| formula | case | method | remark | result |
|---|---|---|---|---|
| 3-hexyne adsorbed on bare θ-TaN(0001), ending in Ta | undissociated, 1.12 molecules/nm² | vdW-DF2 | the surface is metastable, as it has a lower form | length of the shortest adsorbate-to-surface C-Ta bond 2.32 Å |
| amorphous phase of In-Ga-Zn-O with 3:1:1 cation stoichiometry | O atom (bonded to 2 In and 2 Zn at 1.95 to 2.13 Å), no defects, quench #1 | r2SCAN with semicore states | such values missed their lab check; a learned potential made the glass; the sign means little, as η is near 1 | ¹⁷O quadrupole coupling C_Q (eQV_zz/h) 3.02 MHz |